First-principles data

formula; system; method; remark; base-10 logarithm of the per-site net rate in s⁻¹ at 150 °C, assuming no competing reactions; base-10 logarithm of the per-site net rate in s⁻¹ at 250 °C, assuming no competing reactions; base-10 logarithm of the per-site net rate in s⁻¹ at 350 °C, assuming no competing reactions
OH-terminated amorphous SiO2 (4.1 OH nm⁻²); "reaction [C11H19O2]* + Ru(EtCp)2 → EtCp* + [C11H19O2]Ru(EtCp) (Ru(EtCp)2 = bis(ethylcyclopentadienyl)ruthenium) at a full inhibitor layer of 2,2,6,6-tetramethyl-3,5-heptanedione (enol) (bound by Hthd + OH* → C11H19O2* + H2O; 1.4 per nm²), at a gas pressure of 10 Pa, in a 1.45 nm² simulation cell"; transition-state theory on optB88-vdW//r2SCAN+rVV10; "not checked against measurements; a structure isn't fully relaxed; from a constrained structure, not a true saddle; one patch of a glass that a learned potential made; the final products' energy is unknown; the reference layer relaxed to a lower form; the slab has a lower form; with estimated vibrations"; -85.1; -69.5; -58.8